[DD-PBE0 on HSE06 geometries] wurtzite aluminum nitride in P63mc, Pd on the Al site (PdAl), charge +1, spin 1, about C3v symmetry, nucleus: Al with 4 N at 1.87 to 1.93 Å, 3.19 Å from the atom with the most spin, mean of 3 alike: ²⁷Al CQ = 4.27 MHz, spin density integrated over the atom's Voronoi cell = 0.003 electrons
[r2SCAN on HSE06 geometries] alpha-Al2O3 in R-3c, interstitial Ni, charge -1, spin 1/2, about C1 symmetry, nucleus: Al with 5 O at 1.83 to 2.07 Å and 1 Ni at 2.28 Å, 2.28 Å from the atom with the most spin (remark: this charge is never the stable one): ²⁷Al CQ = -11.4 MHz, spin density integrated over the atom's Voronoi cell = 0.110 electrons